According to r²SCAN, Li2RbCs3P2 [Pm, #6] (+1.5% uniaxial strain along [100]) (remark: without LO-TO splitting) has a highest zone-center phonon frequency of 505 cm-1. At the rVV10 level, WNbS4 [P2/m, #10] shows a lattice constant a of 5.751 Å, a lattice constant b of 3.317 Å, a lattice constant c of 6.430 Å, a density of 5.763 g/cm³, a mean distance to the nearest neighbour of 2.466 Å and a β of the conventional cell of 108.0 °. At the LDA level, AuAgNi2 [P2/m, #10] shows a net magnetic moment of 0.1 μB/atom. At the GGA-PBEsol level, Ca4GeS5 [I4] (remark: doubtful) shows a mean electron effective mass of 0.43 m_e.